Computed values

With r2SCAN, we obtain for AgCu5Co4La2 (Pmmm, no. 47) a pressure coefficient of the highest zone-center phonon frequency of 4.87 cm⁻¹ per GPa, a Grüneisen constant of the highest-wavenumber vibration at the Brillouin zone centre of 1.97, a pressure-induced shift rate of the highest-frequency Raman peak of 4.70 cm⁻¹ per GPa, a γ_min for Γ-point modes with ω > 50 cm⁻¹ of 0.82, a bulk modulus under hydrostatic pressure of 109 GPa and a highest zone-centre vibrational wavenumber excluding the longitudinal-optical (LO) shift of 269 1/cm.
Calculations on Pd2FeSe2 (Ibam, no. 72) with r2SCAN yield a pressure coefficient of the highest zone-center phonon frequency of 3.58 cm⁻¹ per GPa, a Grüneisen constant of the highest-wavenumber vibration at the Brillouin zone centre of 1.02, a pressure-induced shift rate of the highest-frequency Raman peak of 3.58 cm⁻¹ per GPa, a γ_min for Γ-point modes with ω > 50 cm⁻¹ of 1.02, a bulk modulus under hydrostatic pressure of 91 GPa and a highest zone-centre vibrational wavenumber excluding the longitudinal-optical (LO) shift of 321 1/cm.